{"formula": "one Ga atom on free-standing monolayer 1H-WS2 with two neighbouring S vacancies in the upper face", "xc": "r²SCAN+rVV10", "remark": "this method missed its lab check", "E_ads at the most favorable site, referenced to the isolated atom, positive for binding [eV]": 2.33, "energy at the penetration transition state, referenced to the free atom [eV]": 1.55, "relative energy of the deepest site (zero: Ga atom in its bulk) [eV]": 0.70, "ΔE_TS for passing through the sheet (ref. bulk Ga) [eV]": 4.58, "most favourable site energy, adatom on the perfect sheet taken as zero [eV]": -1.36, "energy change from an adatom on the pristine sheet to the transition state for crossing the sheet [eV]": 2.51}